Simulation summary

Within HSE06, interstitial H near the interface of SiO2 on Si0.75Ge0.25(001) strained to Si (5.6 Å into the amorphous SiO2 from interface 1, bonded to 1 O at charge +1, bonded to 1 Si at charge -1) (remark: one site in one model; its depth differs with its charge; this method missed its lab check; includes rebonding) is found to have a configuration coordinate displacement ΔQ for the +1/-1 transition of 8.0 amu^½ Å. A missing O atom in hexagonal lanthanum oxide [P-3m1, #164] (on the O site with 4 La neighbours at a mean 2.39 Å, net spin 0 μB at charge +2 and 1 μB at charge +1, in a metastable form at charge +1) was studied in r2SCAN, where its configuration coordinate displacement ΔQ for the +2/+1 transition equals 3.52 amu^½ Å and its maximum ionic displacement between the +2 and +1 charge states equals 0.18 Å. Within HISS, Cr on Si's site in β-Si3N4 [P63/m] (net spin 1 μB at charge +1 and 2 μB at charge 0) is found to have a configuration coordinate displacement ΔQ for the +1/0 transition of 0.85 amu^½ Å and a maximum ionic displacement between the +1 and 0 charge states of 0.08 Å. Within r2SCAN, Rh at an interstitial site in wurtzite gallium nitride [P63mc, #186] (net spin 1 μB at charge +2 and 2 μB at charge +1) is found to have a configuration coordinate displacement ΔQ for the +2/+1 transition of 2.67 amu^½ Å and a maximum ionic displacement between the +2 and +1 charge states of 0.14 Å. Ru at an interstitial site in monoclinic hafnium oxide [P21/c, #14] (net spin 1 μB at charge +1 and 0 μB at charge 0) was studied in r2SCAN, where its configuration coordinate displacement ΔQ for the +1/0 transition equals 3.10 amu^½ Å and its maximum ionic displacement between the +1 and 0 charge states equals 0.16 Å. Within HSE06, a complex of Li at an interstitial site and the vacancy in diamond cubic silicon (net spin 2 μB at charge +1 and 3 μB at charge 0) (remark: the spin is unsure) is found to have a configuration coordinate displacement ΔQ for the +1/0 transition of 2.86 amu^½ Å and a maximum ionic displacement between the +1 and 0 charge states of 0.68 Å. Within HSE06, a complex of a missing Al atom and Be substituting for Al in wurtzite aluminum nitride (net spin 0 μB at charge -2 and 1 μB at charge -3) (remark: the spin is unsure; may be a broken-symmetry spin state; the pair isn't bound at some charges) is found to have a configuration coordinate displacement ΔQ for the -2/-3 transition of 1.31 amu^½ Å and a maximum ionic displacement between the -2 and -3 charge states of 0.14 Å. Within HSE06, interstitial H near the interface of orthorhombic Hf0.5Zr0.5O2(100) on amorphous SiO2 (4.1 Å into the orthorhombic Hf0.5Zr0.5O2 from interface 1, bonded to 1 O at charge +1, bonded to 1 Hf + 1 Zr at charge -1) (remark: one site in one model; this method missed its lab check; includes rebonding) is found to have a configuration coordinate displacement ΔQ for the +1/-1 transition of 8.1 amu^½ Å. Ge on Si's site in α-quartz SiO2 [P3221] (net spin 0 μB at charge 0 and 1 μB at charge -1) was studied in HISS (remark: the same atoms are lower as another defect), where its configuration coordinate displacement ΔQ for the 0/-1 transition equals 5.70 amu^½ Å and its maximum ionic displacement between the 0 and -1 charge states equals 0.76 Å. Sn substituting for Si in sinoite (disilicon dinitride oxide) (net spin 0 μB at charge 0 and 1 μB at charge -1) was studied in HISS (remark: one charge is never the lowest (negative U)), where its configuration coordinate displacement ΔQ for the 0/-1 transition equals 4.68 amu^½ Å and its maximum ionic displacement between the 0 and -1 charge states equals 0.61 Å. A complex of a missing C atom and a missing C atom in 4H-silicon carbide (on the quasi-cubic site of C and the quasi-cubic site of C, net spin 1 μB at charge +1 and 0 μB at charge 0) was studied in HSE06, where its configuration coordinate displacement ΔQ for the +1/0 transition equals 1.23 amu^½ Å and its maximum ionic displacement between the +1 and 0 charge states equals 0.17 Å. Y on Si's site in zinc-blende SiGe [F-43m] (an ordered alloy, net spin 1 μB at charge 0 and 0 μB at charge -1) was studied in HSE06, where its configuration coordinate displacement ΔQ for the 0/-1 transition equals 4.01 amu^½ Å and its maximum ionic displacement between the 0 and -1 charge states equals 0.33 Å. Within r2SCAN, Br substituting for O in sapphire (alumina) (net spin 1 μB at charge +2 and 0 μB at charge +1, in a metastable form at charge +1) (remark: one charge is never the lowest (negative U)) is found to have a configuration coordinate displacement ΔQ for the +2/+1 transition of 1.61 amu^½ Å and a maximum ionic displacement between the +2 and +1 charge states of 0.15 Å. Within r2SCAN, a missing Zr atom in m-zirconia (net spin 1 μB at charge -3 and 0 μB at charge -4) (remark: one charge is never the lowest (negative U)) is found to have a configuration coordinate displacement ΔQ for the -3/-4 transition of 2.73 amu^½ Å and a maximum ionic displacement between the -3 and -4 charge states of 0.28 Å. Within HSE06, nitrogen vacancy near the Si2N2O/Si(001) interface (3.2 Å into the amorphous Si2N2O from interface 2, at a site bonded to 3 Si) (remark: one site in one model; this method missed its lab check; includes rebonding) is found to have a configuration coordinate displacement ΔQ for the +1/-1 transition of 13.9 amu^½ Å. As substituting for O in beta-gallium oxide (on the O site with 3 Ga neighbours at a mean 1.91 Å, net spin 1 μB at charge 0 and 0 μB at charge -1) was studied in HSE06 (remark: one charge is never the lowest (negative U)), where its configuration coordinate displacement ΔQ for the 0/-1 transition equals 3.38 amu^½ Å and its maximum ionic displacement between the 0 and -1 charge states equals 0.23 Å. Within HSE06, an interstitial H atom near the interface of a SiO2 layer on Si(110) (3.4 Å into the Si from interface 2, bonded to 2 Si at charge +1, bonded to 1 Si at charge -1) (remark: one site in one model; its depth differs with its charge; this method missed its lab check; includes rebonding) is found to have a configuration coordinate displacement ΔQ for the +1/-1 transition of 6.0 amu^½ Å. Substitutional F in diamond (carbon) (net spin 1 μB at charge 0 and 2 μB at charge -1) was studied in HISS (remark: may be a broken-symmetry spin state), where its configuration coordinate displacement ΔQ for the 0/-1 transition equals 0.46 amu^½ Å and its maximum ionic displacement between the 0 and -1 charge states equals 0.07 Å. Within DD-r2SCAN, Mn substituting for Ga in zinc-blende gallium arsenide (net spin 4 μB at charge 0 and 5 μB at charge -1) (remark: depends on the cell's size) is found to have a configuration coordinate displacement ΔQ for the 0/-1 transition of 1.06 amu^½ Å and a maximum ionic displacement between the 0 and -1 charge states of 0.04 Å. Within HSE06, near-interface V_O, monoclinic HfO2(001) on amorphous SiO2 (3.4 Å into the monoclinic HfO2 from interface 1, at a site bonded to 3 Hf) (remark: one site in one model; the defect moves or rebonds away from this site; this method missed its lab check; includes rebonding) is found to have a configuration coordinate displacement ΔQ for the +2/0 transition of 12.4 amu^½ Å. Within HSE06, S substituting for O in IGZO (InGaZnO4) [P2/m, #10] (with its cations ordered, on the O site with 2 Ga + 2 Zn neighbours at a mean 2.03 Å, net spin 1 μB at charge +1 and 0 μB at charge 0, in a metastable form at charge 0) (remark: one charge is never the lowest (negative U)) is found to have a configuration coordinate displacement ΔQ for the +1/0 transition of 2.21 amu^½ Å and a maximum ionic displacement between the +1 and 0 charge states of 0.16 Å. Within HSE06, C at an interstitial site in diamond-cubic germanium (net spin 1 μB at charge +1 and 0 μB at charge 0) (remark: the spin is unsure) is found to have a configuration coordinate displacement ΔQ for the +1/0 transition of 2.53 amu^½ Å and a maximum ionic displacement between the +1 and 0 charge states of 0.39 Å. V_O defect in the interface region of a-HfO2 on a-InGa3Zn2O8 (5.0 Å into the amorphous InGa3Zn2O8 from interface 2, at a site bonded to 2 Ga + 1 In) was studied in HSE06 (remark: one site in one model; one charge is only metastable; the glass itself may hold the carrier; a nearby site is lower; a lower state of another sort isn't counted; includes a wider rearrangement of the stack; not converged with the cell's size; a lower structure may be missing; this method missed its lab check; includes rebonding), where its configuration coordinate displacement ΔQ for the +2/0 transition equals 37.9 amu^½ Å.